Simulation summary

## MnTh3Sb2N3 (P4/nmm, #129)
DFT-r2SCAN results
average volume per atom: 22.1 Å3/atom

## LiHCO3·H2O (P1)
DFT-r2SCAN results
average volume per atom: 8.4 Å3/atom

## NbV2Co3 (R3m, #160)
DFT (LDA) results
average volume per atom: 11.8 Å3/atom

## VS2I2 (P-1, #2)
r2SCAN+rVV10 results
average volume per atom: 27.6 Å3/atom